First-principles data

BaCuS$_2$ (P4/mmm, tetragonal) | HSE12s | density of states within about 0.4 eV of the Fermi level 0.270 states/eV per atom
Zr$_2$PtNi$_3$Si$_4$ (P$\bar{4}$m2, tetragonal), neutral point defect v$_{Ni}$ (4-fold site), 40-atom cell | HSE06 | density of states within about 0.4 eV of the Fermi level 0.288 states/eV per atom
WTiSiC$_3$ (P3m1, trigonal), point defect N$_{C}$ (next to 1 Ti and 3 W), 1 in 12 | PBEsol | density of states within about 0.4 eV of the Fermi level 0.329 states/eV per atom
NiCuSn2 (P-3m1), Pb substituting for Sn, 1 in 18 | BEEF-vdW | density of states within about 0.4 eV of the Fermi level 0.410 states/eV per atom
Pd$_6$SnTe$_2$ (Cm, monoclinic), point defect Ga$_{Sn}$, 1 in 4 | r2SCAN+SOC | density of states within about 0.4 eV of the Fermi level 0.418 states/eV per atom
Ni$_5$AgIn$_9$ (P31m, trigonal), point defect Cd$_{In}$ (next to 1 Ag, 6 In and 4 Ni), 11.1% Cd | AM05 | density of states within about 0.4 eV of the Fermi level 0.346 states/eV per atom
FePt$_2$ (I4$_1$/amd, tetragonal) | PBEsol | density of states within about 0.4 eV of the Fermi level 0.861 states/eV per atom | spin polarisation near the Fermi level -27.52 % | largest spin moment on one atom 3.033 μB
Ag$_3$Zn$_4$Al$_4$ (P$\bar{1}$, triclinic), neutral point defect v$_{Ag}$ (next to 2 Ag, 5 Al and 5 Zn), 33-atom cell | PBEsol | density of states within about 0.4 eV of the Fermi level 0.318 states/eV per atom
Nb14WMn (P4/mmm), neutral Mn-on-Nb antisite (site 4 of 5), 32-atom cell | PBEsol | density of states within about 0.4 eV of the Fermi level 1.137 states/eV per atom
Ti$_6$Al$_2$PN (C2/m, monoclinic) | HSE06 | density of states within about 0.4 eV of the Fermi level 0.469 states/eV per atom | shear modulus (Hill average) 89.35 GPa | Young's modulus (Hill average) 221.9 GPa | highest zone-centre vibration of the computed cell 604.7 cm⁻¹ | Poisson's ratio (Hill average) 0.242 | longitudinal speed of sound in a polycrystal 7.846 km/s
Y$_3$AsTe$_2$ (P$\bar{3}$m1, trigonal), point defect La$_{Y}$ (next to 3 As and 3 Te), 1 in 12 | PBEsol | density of states within about 0.4 eV of the Fermi level 0.481 states/eV per atom
Pt$_3$In$_7$ (Im$\bar{3}$m, cubic) | r2SCAN | density of states within about 0.4 eV of the Fermi level 0.239 states/eV per atom
CeNiB$_4$ (I4/mmm, tetragonal) | N12 | density of states within about 0.4 eV of the Fermi level 1.175 states/eV per atom
Cu$_4$Al$_3$ (R$\bar{3}$, rhombohedral) | MN15-L | density of states within about 0.4 eV of the Fermi level 0.168 states/eV per atom
CrN (I4/mmm), H substituting for N, 1 in 16 | TASK | density of states within about 0.4 eV of the Fermi level 0.165 states/eV per atom | net spin moment of the cell 0.001 μB | largest spin moment on one atom 2.962 μB
ordered NiTe$_{0.25}$S$_{0.25}$Se$_{1.5}$ (Cm, monoclinic) | LDA | density of states within about 0.4 eV of the Fermi level 0.503 states/eV per atom
RuH (Fm-3m) | LDA (VWN) | density of states within about 0.4 eV of the Fermi level 0.603 states/eV per atom
CoPt$_3$Ni$_2$ (Cmmm, orthorhombic) | PBEsol | density of states within about 0.4 eV of the Fermi level 1.326 states/eV per atom | spin polarisation near the Fermi level -36.67 % | shear modulus (Hill average) 114.2 GPa | Young's modulus (Hill average) 297.8 GPa | largest spin moment on one atom 1.927 μB | Poisson's ratio (Hill average) 0.304
Sr$_2$Pt$_3$AuSi$_4$ (P$\bar{4}$m2, tetragonal), point defect Ga$_{Au}$, 1 in 4 | r2SCAN+rVV10 | density of states within about 0.4 eV of the Fermi level 0.379 states/eV per atom
La$_3$Ag$_3$Zn$_8$ (C2/m, monoclinic), neutral point defect v$_{La}$ (site 2 of 2), 28-atom cell | r2SCAN | density of states within about 0.4 eV of the Fermi level 0.537 states/eV per atom
Y$_4$GeBiSe$_2$ (P2/m, monoclinic), neutral point defect C$_{i}$, 32-atom cell | r2SCAN+rVV10 | density of states within about 0.4 eV of the Fermi level 0.278 states/eV per atom
KRuPb2O6 (P21/c) | HSE06 | density of states within about 0.4 eV of the Fermi level 0.138 states/eV per atom | spin polarisation near the Fermi level -33.13 % | largest spin moment on one atom 1.487 μB
ordered BaYSb$_{0.5}$As$_{0.5}$ (Cmcm, orthorhombic) | r2SCAN | density of states within about 0.4 eV of the Fermi level 1.042 states/eV per atom | energy of mixing from BaYAs and BaYSb in the I4/mmm structure 16.61 meV/atom
LaZrGe (P4/nmm), neutral Zr-on-La antisite, 24-atom cell | SCAN+rVV10 | density of states within about 0.4 eV of the Fermi level 1.067 states/eV per atom
Mn$_4$FeGe$_3$ (P$\bar{3}$1m, trigonal) | r2SCAN | density of states within about 0.4 eV of the Fermi level 0.413 states/eV per atom | spin polarisation near the Fermi level -18.89 % | largest spin moment on one atom 3.553 μB
Au$_4$Ag$_5$InSn$_2$ (P3m1, trigonal), point defect Ga$_{Sn}$ (site 1 of 2), 1 in 8 | r2SCAN-L | density of states within about 0.4 eV of the Fermi level 0.302 states/eV per atom
Ta$_{15}$PbW$_{16}$ (I4mm, tetragonal) | rVV10 | density of states within about 0.4 eV of the Fermi level 0.698 states/eV per atom
RbCu$_4$Se$_3$ (P4/mmm, tetragonal), point defect Au$_{Cu}$, 1 in 16 | HSE06 | density of states within about 0.4 eV of the Fermi level 0.362 states/eV per atom
B2 CoFe (Pm-3m) | LDA | density of states within about 0.4 eV of the Fermi level 1.027 states/eV per atom | spin polarisation near the Fermi level -68.79 % | largest spin moment on one atom 2.762 μB; vs measured: ordered moment 2.8 μB (for Fe, ordered alloy, approximate, neutron diffraction and magnetization)
La3Au2Cu4 (C2/m) | r2SCAN+SOC | density of states within about 0.4 eV of the Fermi level 0.649 states/eV per atom
Ta$_{15}$Ru (Pm$\bar{3}$m, cubic), neutral point defect v$_{Ta}$ (site 3 of 4), 32-atom cell | r2SCAN | density of states within about 0.4 eV of the Fermi level 1.078 states/eV per atom
La$_2$InSi$_2$ (P4/mbm, tetragonal), neutral point defect La$_{In}$, 30-atom cell | optB86b-vdW | density of states within about 0.4 eV of the Fermi level 0.539 states/eV per atom